a single Cr adatom on Ag(111)
functional: r2SCAN+rVV10
remark: this method missed its lab check on barriers
hopping diffusion barrier in the easiest direction: 0.042 eV

a single W adatom on Mo(110) with Cu in a quarter of its top layer
functional: r2SCAN+rVV10
remark: not checked against measurements; the added element's arrangement is assumed
hopping diffusion barrier in the easiest direction: 1.077 eV
barrier for exchange with a surface atom: 1.130 eV

single Si adatom on the Ta(100) surface
functional: RPBE
remark: the same calculation in r2SCAN+rVV10 missed its lab check on barriers
hopping diffusion barrier in the easiest direction: 2.212 eV
barrier for exchange with a surface atom: 2.344 eV

single Zr adatom on the Mg(0001) surface
functional: r2SCAN+rVV10
remark: this method missed its lab check on barriers
hopping diffusion barrier in the easiest direction: 0.088 eV

single Ga adatom on the adsorbate-free Ti-terminated TiN(111) face
functional: RPBE
remark: the same calculation in r2SCAN+rVV10 missed its lab check on barriers; the program warned about an electronic state; the slab's magnetism may be an artefact
hopping diffusion barrier in the easiest direction: 0.181 eV

a single F adatom on bare MgO(100)
functional: rev-vdW-DF2
remark: the same calculation in r2SCAN+rVV10 missed its lab check on barriers
hopping diffusion barrier in the easiest direction: 0.014 eV

isolated P adatom on the bare NiAl(110) surface
functional: rev-vdW-DF2
remark: the same calculation in r2SCAN+rVV10 missed its lab check on barriers
hopping diffusion barrier in the easiest direction: 0.645 eV

isolated Ni adatom on Cu(111) under 1.5% biaxial compressive strain
functional: RPBE
remark: not checked against measurements; functionals disagree on its spin
hopping diffusion barrier in the easiest direction: 0.035 eV

single Ag adatom on the Ni(100) surface
functional: r2SCAN+rVV10
remark: this method missed its lab check on barriers
hopping diffusion barrier in the easiest direction: 0.413 eV

isolated Pt adatom on clean m-HfO2(-111)
functional: r2SCAN+rVV10
remark: this method missed its lab check on barriers; the adatom is metastable, as it's lower once it enters or rearranges the surface
hopping diffusion barrier in the easiest direction: 0.899 eV

a single Mg adatom on Zr(0001)
functional: PBEsol
remark: the same calculation in r2SCAN+rVV10 missed its lab check on barriers
hopping diffusion barrier in the easiest direction: 0.064 eV

Al_1 on monolayer MoTe2
functional: r2SCAN+rVV10
remark: this method missed its lab check on barriers
hopping diffusion barrier in the easiest direction: 0.258 eV

isolated Mn adatom on Rh(111) under 1.5% biaxial compressive strain
functional: RPBE
remark: not checked against measurements
hopping diffusion barrier in the easiest direction: 0.104 eV

isolated N adatom on the bare GaAs(110) surface
functional: rev-vdW-DF2
remark: the same calculation in r2SCAN+rVV10 missed its lab check on barriers; the adatom is metastable, as it's lower once it enters or rearranges the surface; it may sink or react before it hops
hopping diffusion barrier in the easiest direction: 0.777 eV

atomic N on a single ZrS2 sheet (1T polytype, isolated adatom)
functional: rev-vdW-DF2
remark: the same calculation in r2SCAN+rVV10 missed its lab check on barriers; the adatom is metastable, as it's lower once it enters or rearranges the surface; it may sink or react before it hops
hopping diffusion barrier in the easiest direction: 1.230 eV

single Mg adatom on the Al(111) surface
functional: r2SCAN+rVV10
remark: this method missed its lab check on barriers
hopping diffusion barrier in the easiest direction: 0.032 eV

Co single adatom on wurtzite-structure ZnO (10-10), no adsorbates
functional: PBEsol
remark: the same calculation in r2SCAN+rVV10 missed its lab check on barriers; functionals disagree on its spin
hopping diffusion barrier in the easiest direction: 0.767 eV
hopping diffusion barrier in the second easiest direction: 1.770 eV

a single O adatom on monolayer 1T-PtSe2
functional: rev-vdW-DF2
remark: the same calculation in r2SCAN+rVV10 missed its lab check on barriers
hopping diffusion barrier in the easiest direction: 1.112 eV

atomic Mg on a single SnS2 sheet (1T polytype, isolated adatom)
functional: HSE06//r2SCAN+rVV10
remark: the same calculation in r2SCAN+rVV10 missed its lab check on barriers
hopping diffusion barrier in the easiest direction: 0.775 eV

single Au adatom on 3% biaxially tensile-strained Ir(111)
functional: PBEsol
remark: not checked against measurements
hopping diffusion barrier in the easiest direction: 0.192 eV

single P adatom on the Zn(0001) surface
functional: RPBE
remark: the same calculation in r2SCAN+rVV10 missed its lab check on barriers
hopping diffusion barrier in the easiest direction: 0.343 eV

single Pt adatom on the V(110) surface
functional: PBEsol
remark: the same calculation in r2SCAN+rVV10 missed its lab check on barriers
hopping diffusion barrier in the easiest direction: 0.456 eV

single Y adatom on the Pt(100) surface
functional: RPBE
remark: the same calculation in r2SCAN+rVV10 missed its lab check on barriers
hopping diffusion barrier in the easiest direction: 0.824 eV
barrier for exchange with a surface atom: 0.694 eV

isolated Os adatom on the bare GaN(10-10) surface
functional: rev-vdW-DF2
remark: the same calculation in r2SCAN+rVV10 missed its lab check on barriers; the adatom is metastable, as it's lower once it enters or rearranges the surface; it may sink or react before it hops; assumes that the spin changes freely along the path; functionals disagree on its spin
hopping diffusion barrier in the easiest direction: 0.685 eV
hopping diffusion barrier in the second easiest direction: 2.113 eV